Formula; Space group; Case; Method; Remark; Result
LuAuSi; P-6m2; r2SCAN structure; DFT-PBEsol; -; "product ρλ of resistivity and mean free path (constant mean free path, along a) 53.4 ×10⁻¹⁶ Ω m²; product ρλ of resistivity and mean free path (constant mean free path, along c) 62.1 ×10⁻¹⁶ Ω m²; product ρλ of resistivity and mean free path (constant mean free path, from the conductivity's mean over directions) 56.0 ×10⁻¹⁶ Ω m²"
orthorhombic La₃Pd₅Si; Imma; r2SCAN cell and atomic positions, with b > c > a; r2SCAN with spin–orbit coupling; -; "product ρλ of resistivity and mean free path (constant mean free path, along a) 26.2 ×10⁻¹⁶ Ω m²; product ρλ of resistivity and mean free path (constant mean free path, along b) 34.6 ×10⁻¹⁶ Ω m²; product ρλ of resistivity and mean free path (constant mean free path, along c) 35.0 ×10⁻¹⁶ Ω m²; product ρλ of resistivity and mean free path (constant mean free path, from the conductivity's mean over directions) 31.3 ×10⁻¹⁶ Ω m²"
CaGaSn; P63/mmc; r2SCAN structure; DFT-HSE06; -; "product ρλ of resistivity and mean free path (constant mean free path, along a) 109 ×10⁻¹⁶ Ω m²; product ρλ of resistivity and mean free path (constant mean free path, along c) 86.8 ×10⁻¹⁶ Ω m²; product ρλ of resistivity and mean free path (constant mean free path, from the conductivity's mean over directions) 101 ×10⁻¹⁶ Ω m²"
antiperovskite Ti₃InC; -; relaxed using the r2SCAN functional; DFT-HSE06; -; product ρλ of resistivity and mean free path (constant mean free path) 16.9 ×10⁻¹⁶ Ω m²
SrSnP; P4/nmm; r2SCAN structure; r2SCAN with spin–orbit coupling; without dispersion, so weakly bound layers or chains may lie too far apart; "product ρλ of resistivity and mean free path (constant mean free path, along a) 20.7 ×10⁻¹⁶ Ω m²; product ρλ of resistivity and mean free path (constant mean free path, along c) 78.4 ×10⁻¹⁶ Ω m²; product ρλ of resistivity and mean free path (constant mean free path, from the conductivity's mean over directions) 27.5 ×10⁻¹⁶ Ω m²"
tetragonal SrPtGe₃; I4mm; relaxed using the r2SCAN functional; r2SCAN with spin–orbit coupling; -; "product ρλ of resistivity and mean free path (constant mean free path, along a) 17.9 ×10⁻¹⁶ Ω m²; product ρλ of resistivity and mean free path (constant mean free path, along c) 20.8 ×10⁻¹⁶ Ω m²; product ρλ of resistivity and mean free path (constant mean free path, from the conductivity's mean over directions) 18.7 ×10⁻¹⁶ Ω m²"
hexagonal ScPdGe; P6̄2m; relaxed using the r2SCAN functional; DFT-PBEsol; -; "product ρλ of resistivity and mean free path (constant mean free path, along a) 18.5 ×10⁻¹⁶ Ω m²; product ρλ of resistivity and mean free path (constant mean free path, along c) 10.4 ×10⁻¹⁶ Ω m²; product ρλ of resistivity and mean free path (constant mean free path, from the conductivity's mean over directions) 14.6 ×10⁻¹⁶ Ω m²"
Li2AgAl; F-43m; -; RPBE; not checked against measurements; product ρλ of resistivity and mean free path (constant mean free path) 9.21 ×10⁻¹⁶ Ω m²
Mo; Im-3m; -; DFT-r2SCAN; not checked against measurements; product ρλ of resistivity and mean free path (constant mean free path) 6.23 ×10⁻¹⁶ Ω m²
orthorhombic TiPtSi; Pnma; DFT-r2SCAN optimised structure, b_0 < a_0 < c_0; DFT-HSE06; -; "product ρλ of resistivity and mean free path (constant mean free path, along a) 209 ×10⁻¹⁶ Ω m²; product ρλ of resistivity and mean free path (constant mean free path, along b) 104 ×10⁻¹⁶ Ω m²; product ρλ of resistivity and mean free path (constant mean free path, along c) 136 ×10⁻¹⁶ Ω m²; product ρλ of resistivity and mean free path (constant mean free path, from the conductivity's mean over directions) 138 ×10⁻¹⁶ Ω m²"
khatyrkite (CuAl₂); -; relaxed using the r2SCAN functional; DFT-r2SCAN; -; "product ρλ of resistivity and mean free path (constant mean free path, along a) 8.42 ×10⁻¹⁶ Ω m²; product ρλ of resistivity and mean free path (constant mean free path, along c) 6.86 ×10⁻¹⁶ Ω m²; product ρλ of resistivity and mean free path (constant mean free path, from the conductivity's mean over directions) 7.82 ×10⁻¹⁶ Ω m²"
Zr2Ir; I4/mcm; r2SCAN structure; DFT-HSE06; the lattice has imaginary phonons at 295 K in one or more functionals; "product ρλ of resistivity and mean free path (constant mean free path, along a) 14.8 ×10⁻¹⁶ Ω m²; product ρλ of resistivity and mean free path (constant mean free path, along c) 15.7 ×10⁻¹⁶ Ω m²; product ρλ of resistivity and mean free path (constant mean free path, from the conductivity's mean over directions) 15.1 ×10⁻¹⁶ Ω m²"